Task: estimate the HSE06 hybrid DFT result for a defect pair of an interstitial Cu atom and a N dopant on an O site (Cu$_{\mathrm{i}}$–N$_{\mathrm{O}}$) in monoclinic HfO$_{2}$ (charge +1, spin 1/2, on the O site with 3 Hf at a mean 2.08 Å, about C1 symmetry, nucleus: O with 1 Cu at 1.94 Å and 3 Hf at 2.13 to 2.19 Å, 1.94 Å from the atom with the most spin).
Answer: p-orbital spin population in the atom's PAW sphere 0.052 electrons

Task: estimate the r2SCAN with HSE06 band edges result for a Pd dopant on an Al site (PdAl) in rhombohedral perovskite LaAlO$_{3}$ (each chemical potential set to the energy per atom of the pure element) (remark: not checked against measurements).
Answer: formation energy for E$_{F}$ in the middle of the band gap 8.51 eV and stable charge state q at midgap E$_{F}$ 1 e